DFT results

compound & case & functional & remark & harmonic wavenumber (intensity-weighted mean) [cm-1] & harmonic wavenumber with D in place of H [cm-1] \\
\hline
α-cristobalite SiO$_{2}$(101) surface with 4.9 single silanol groups per nm² & band of the C-C stretch of CH bonded to two C and Hf (mixed with the bend of CH bonded to two C and Hf; C-C stretch of CH3 bonded to C; the highest in wavenumber of 3 such; 2 modes per cell) at the reacting site after the step O-H* + Hf(MeCp)2Me(OMe) → O-Hf(MeCp)2Me* + MeOH, 1.6 nm² per periodic cell & r2SCAN+rVV10 & such values missed their lab check in r2SCAN+rVV10; the product may have lower forms & 1520 & 1476 \\